Computed values

[r²SCAN+rVV10] monoclinic PtTi2Se6 (C2/m): exfoliation energy (E_exf) = 19.6 meV Å⁻², energy cost per atom of exfoliating a layer = 71 meV per atom, exfoliation energy relative to a lower-energy bulk stacking = 20.9 meV Å⁻²
[r²SCAN+rVV10] trigonal Mg2SCl2 (P-3m1): exfoliation energy (E_exf) = 12.5 meV Å⁻², energy cost per atom of exfoliating a layer = 29 meV per atom, ionization potential (IP) of the isolated layer = 7.09 eV, electron affinity of the monolayer = 2.32 eV
[r²SCAN+rVV10] monoclinic Pt2IrS6 (C2/m): exfoliation energy (E_exf) = 26.0 meV Å⁻², energy cost per atom of exfoliating a layer = 94 meV per atom, exfoliation energy relative to a lower-energy bulk stacking = 35.9 meV Å⁻², monolayer DOS at EF = 0.50 per eV per atom, single-layer work function Φ = 6.30 eV
[r²SCAN+rVV10] rhombohedral Nb3Br8 (triniobium octabromide) (R-3m): exfoliation energy (E_exf) = 16.7 meV Å⁻², energy cost per atom of exfoliating a layer = 66 meV per atom, work function difference ΔΦ between the two faces of the monolayer = 0.05 eV, single-layer total magnetization = 1 μB per formula unit